We ran DFT (PBEsol) on ScTaC2 (space group R-3m) and found that its bulk modulus B0 is 248 GPa.
When La₂CdSi (space group Amm2) is calculated with DFT (PBE), the volume is 28.8 Å3/atom.
We ran DFT (PBE) on cesium bismuthide (space group Fm3̄m) and found that its Hill-averaged Poisson ratio is 0.298.
When CoNiCuAl (space group I4̄m2) is calculated with DFT (PBEsol), the ΔHf is -0.21 eV per atom.
We ran DFT (PBEsol) on MnFeCo₂Ni₄ (space group C2/m) (ε_[001] = -2.4%, uniaxial) and found that its volume is 10.5 Å3/atom.
We ran DFT (PBEsol) on RbLaAsCl (space group R3m) (-0.5% equibiaxial strain in (0001)) and found that its unit-cell edge length a is 4.410 Å, its unit-cell parameter c is 23.23 Å, its density ρ is 4.263 g/cm^3, its ⟨dNN⟩ is 3.080 Å, its shortest As nearest-neighbour distance is 2.885 Å and its longest As–neighbour distance in the first coordination sphere is 2.885 Å.
We ran DFT (PBE) on ordered In₀.₅Ga₀.₅N (space group Cm) (remark: doubtful: it includes the strain energy of another functional's geometry) and found that its ΔHf is -0.13 eV per atom.
When HoMnB₃C (space group Pbam) is calculated with DFT (PBE), the unit-cell edge length a is 5.746 Å, the lattice parameter b is 11.02 Å and the unit-cell parameter c is 3.459 Å.
When AuZnGa₄ (space group Pmn2₁) is calculated with DFT (PBEsol) (remark: doubtful: the average over energy may be far from the value at the Fermi level itself, and can even change the other way), the DOS within ~0.4 eV of EF is 0.318 states/eV per atom.
We ran SCAN on a 2D sheet of antimony trisulfide (-1% in-plane biaxial strain) and found that its E_strain is 2.468 meV per atom and its average in-plane stress (tensile positive) is -1.114 N/m.
We ran PET-MAD-S 1.6 (machine-learned potential) on Mg₂In₂O₅ (space group P6₃/mmc) (+2% equibiaxial strain in (112̄0)) and found that its volume is 13.2 Å3/atom.
We ran PW91 on Sr3CdFe2O6 (space group C2/m) (-1.6% biaxial strain in the (100) plane) and found that its magnetic moment per atom is 0.56 Bohr magnetons per atom.